First-principles data

r2SCAN+rVV10 gives In2AlAs3 in C2221, No. 20 a heat of formation of -0.4 eV atom⁻¹.

DFT (r2SCAN) gives Pd15PtGe5Te6 in Cm, No. 8 a theoretical density of 9.69 g/cm3, an energy above the convex hull of competing phases of 61 meV atom⁻¹, a cohesive energy of 4.11 eV atom⁻¹ and a DOS at the Fermi level of 0.36 per eV per atom.